Simulation summary

1. Cu₂O (Pn-3m, no. 224), Cu vacancy (VCu), charge -1, atom: Cu with 2 O at 1.84 Å, 3.0 Å from the defect: r2SCAN ΔSCF (remark: such values missed their lab check, which had only other elements) Cu 2p core-level shift relative to the perfect crystal -0.53 eV, Cu 2p BE shift due to initial-state effects, relative to the perfect lattice -0.61 eV, screening contribution to the Cu 2p binding-energy shift with respect to the pristine crystal 0.08 eV